DFT results

formula; space group; system; functional; remark; result
rocksalt MgO; -; Li incorporated on the Mg sublattice (Li_Mg), charge +1, spin 1, about Cs symmetry, nucleus: O with 5 Mg at 2.07 to 2.11 Å and 1 Li at 2.09 Å, 2.97 Å from the atom with the most spin; r2SCAN on HSE06 geometries; HSE06, which gave the structure, may spread the hole too far; "¹⁷O NQCC -0.98 MHz; Voronoi atomic spin population ρ 0.092 electrons"
α-quartz SiO2; P3221; S incorporated on the O sublattice adjacent to As incorporated on the Si sublattice (S_O–As_Si), in its lowest form at each charge; DD-r2SCAN; not checked against measurements; "algebraically smallest eigenvalue of Pij, the elastic dipole tensor, in the -1 charge state with EF at the valence-band edge (positive if the crystal expands) 3.1 eV; elastic dipole tensor, middle principal component, q = -1, EF at VBM, positive if the defect expands the lattice 6.0 eV; largest eigenvalue of the defect force-dipole tensor at charge -1, with the Fermi level at the valence band edge (positive when the defect expands the lattice) 13.2 eV"
a free-standing (111) film of 6 cation layers cut from monoclinic (P21/c) ZrO2; -; bare, doped with 2 N for O and 1 O vacancy per 49 Å² cell, dopants in the second cation layer; PBEsol on r2SCAN+rVV10 geometries; "the same calculation in r2SCAN+rVV10 missed its lab check; includes a lasting rearrangement of the host; includes a move of the O vacancy to the surface"; dopant segregation energy with respect to the film centre (negative if favourable) -0.362 eV per N
chlorinated α-Al2O3(0001) (5.1 terminal Cl/nm², 5.1 bridging OH/nm²); -; "surface O atom (bonded to 3 Al, and to Si of the adsorbate; 2.6 Å below the adsorbate-free surface's top heavy atom) beside the adsorbed product of the step O-H* + SiH2(NEt2)2 → O-SiH2(NEt2)* + HNEt2, coverage 0.73 per nm²"; r2SCAN+rVV10; the product may have lower forms; "distance from O to its nearest bonded Al neighbour 1.82 Å; d_max(O–Al) 2.19 Å; d(O–Si_ads) 1.92 Å"
transition state for the gas-phase protolysis reaction SiF4 + HN(CH3)2 → SiF3N(CH3)2 + HF; -; singlet path; ωB97X-D3(BJ); -; "H-F distance (forming bond) 1.14 Å; H–F Mayer bond order (forming bond) 0.52"
reaction of the HF2⁻ anion with Si(OSiH3)F2–OSiH3 (model compound for SiO2) that cleaves the Si–O linkage in water; -; 1 further explicit water, etchant at 1 mol/L, associative path; ωB97M-V/SMD//B3LYP-D4; "this method missed its lab check; with so few waters the barrier may be far off"; "ΔG‡ at 25 °C (maximum rise in G from the reactants or any prior minimum) 36.4 kJ mol⁻¹; log10(k_Eyring/s⁻¹) per bond at 25 °C with 1 mol/L etchant 6.4; dilute-limit log k at 25 °C (k = second-order Eyring rate constant per bond in M⁻¹ s⁻¹) 6.6"
ordered Hf0.5Zr0.5O2; Pc; Y incorporated on the Zr sublattice adjacent to La incorporated on the Zr sublattice (Y_Zr–La_Zr), polar orthorhombic phase, Hf and Zr in alternate (001) planes, charge 0, atom: O with 1 O at 1.50 Å, 1 Hf at 2.13 Å, 1 Y at 2.16 Å and 1 La at 2.96 Å, 2.2 Å from the defect; PBEsol ΔSCF on r2SCAN geometries; "such values missed their lab check; less sure, as charge may have moved towards the hole"; "O 1s core-level shift relative to the same site in the perfect crystal 2.52 eV; ΔEB(O 1s) relative to the perfect-crystal O site average 2.30 eV"
aqueous cleavage of the Si-H bond of SiH2(CH3)-H (a cluster model of hydrogen-rich SiC or SiCO) by water; -; 3 further explicit waters, in pure water, direct path with no adduct; LC-ωPBE-D3(BJ)/SMD//B3LYP-D4; "this method missed its lab check; the change with temperature is unreliable"; "lg(k/s⁻¹) per bond from Eyring theory in pure H2O at 80 °C -8.5; lg(k/s⁻¹) per bond from Eyring theory in pure H2O at 160 °C -6.0"